First-principles data

Crystal, Symmetry, System, Theory, Remark, Result
unsupported (100) nanosheet comprising 8 cationic layers of t-Hf0.5Zr0.5O2 (P42/nmc), -, "indexed on a 3.6 × 3.6 × 5.2 Å cell, Hf and Zr in alternate planes, with 3 H2O taken up on each face per 37 Å² cell", PBEsol on r²SCAN+rVV10 geometries, not checked against measurements; it may have no barrier to the lower form; only metastable, "relative energy (references: bulk monoclinic P21/c and free H2O, 0 K) 18.7 meV per cation"
N_O in amorphous In-Ga-Zn-O (In:Ga:Zn = 2:1:2), -, "at an O site originally bonded to Zn at 1.98 Å, In at 2.08 Å, In at 2.09 Å", hybrid DFT (HSE06), "a learned potential made the glass; not checked against measurements, and a related check on crystals missed; a single hole may be bound too weakly; one site in one model", effective two-electron correlation energy (U_eff) 0.37 eV
reaction NH* + O* → OH* + N* on Si-terminated hexagonal MoSi2(10-11), -, -, RPBE//rev-vdW-DF2, -, activation barrier from reactants adsorbed at infinite separation 1.08 eV
GaN, -, "Sn-vacancy pair (Sn_Ga–V_Ga), in the lowest form on its migration path", hybrid DFT (HSE06), a rival form or path lies close; not checked against measurements, "Ω_rel for q = -2 with E_F at the valence-band maximum 9.3 Å3; relaxation volume ΔV_rel of the -2 charge state, Fermi energy at the conduction band edge -2.9 Å3"
Al-doped antipolar orthorhombic Pbca ZrO2 with 6.25% Al on the cation sites and 1.56% charge-compensating O vacancies on the O sites, -, "clamped to the polar phase's (001) plane at -3% biaxial strain, in its own lowest orientation, one quasi-random Zr30Al2O63 cell", HSE06 on r²SCAN+rVV10 geometries, not checked against measurements, energy relative to the polar orthorhombic Pca2_1 film -46.4 meV per formula unit
TiN, Fm-3m, Ru_Ti at the (111) CTB with a cation twin plane, DFT (r2SCAN), -, "Q_Bader(Ru), site nearest the fault plane 0.51 e; nearest-neighbour distance of Ru at the site closest to the fault plane 2.088 Å; Bader charge of Ru far from the fault 0.98 e; nearest-neighbor distance of Ru far from the fault 2.145 Å; defect relaxation volume away from the fault, in the bulk-like region 0.7 Å3"
Si44N62H26 model of a-SiN:H with 20% hydrogen content, -, "one N2 molecule, at one cell's lowest site, centred 2.23 Å from the nearest atom of the undisturbed glass, closest contact N to H 2.23 Å", r²SCAN+rVV10, "not checked against measurements; the glass is a bond-switching model; for the intact gas, which may also react with the glass", "dissolution energy (referenced to the free gas, negative if favorable) 0.10 eV; zero-point vibrational energy (ZPVE) correction to the solution energy 0.05 eV"
Ru, P63/mmc, "randomly distributed substitutional P on Ru sites, 12.0 per 100 lattice sites", DFT-PBEsol, -, calculated density 11.7 g/cm³; volume change relative to the perfect crystal with the same number of lattice sites (uncertainty at least 0.5 percentage points) -0.5 %